| crystal | case | method | remark | A_iso(⁵⁵Mn) [MHz] | axial hyperfine constant b(⁵⁵Mn) (A∥ = A_iso + 2b) [MHz] |
|---|---|---|---|---|---|
| gallium mononitride (GaN) | complex formed by a Mn-for-Ga substitution and an interstitial F atom, charge -1, spin 2, about Cs symmetry, nucleus: Mn with 1 F at 1.82 Å and 4 N at 1.95 to 2.08 Å, part of the defect and with the most spin | DFT-HSE06 | transition-metal guests' couplings missed their lab check; the orbital term is left out, and may be large | -103 | -31.0 |